Simulation summary

reaction Ru(cod)(CO)3* → Ru(cod)(CO)2* + CO* on Ru(0001), cod: 1,5-cyclooctadiene by optB88-vdW//rev-vdW-DF2 (remark: the same calculation in rev-vdW-DF2 missed its lab check; a ligand is bound by another atom than usual; the saddle is mainly another motion than the bond's breaking; the top lies below the separated reactants or products) → activation barrier from the adsorbed reactant -0.02 eV
the reaction Mo(CH2CHCH2)* → Mo* + CH2CHCH2* on Mo(111) by RPBE//rev-vdW-DF2 → activation barrier from the adsorbed reactant 0.73 eV